{"compound": "InGa3Al2N6", "space_group": "P31m", "system": "C_N defect (next to 1 Al and 3 Ga), 1 in 18", "method": "r²SCAN", "substitution energy E_sub [eV]": 4.0}
{"compound": "Zn2Hg2SeTe3", "space_group": "Cm", "method": "PET-OMat-S (machine-learned potential)", "average volume per atom [Å^3/atom]": 32}
{"compound": "Mg2Cd3S5", "space_group": "R-3m", "system": "(11-20) surface, 3.8 Å film", "method": "PBEsol+D3(BJ)", "remark": "doubtful: it includes the strain energy of another functional's geometry", "E_surf [J/m2]": 0.9}
{"compound": "B-tantala", "space_group": "C2/c", "system": "Ga_Ta defect, 12.5% Ga", "method": "HSE12s", "calculated widest band gap in the vicinity of the Fermi level [eV]": 2.944, "calculated gap between the highest occupied and lowest unoccupied levels [eV]": 2.944, "total spin magnetic moment of the cell [Bohr magnetons]": 2, "max. atomic spin moment ms [Bohr magnetons]": 0.753, "measured": "undoped Ta2O5 (phase not stated): band gap = 4.0 eV"}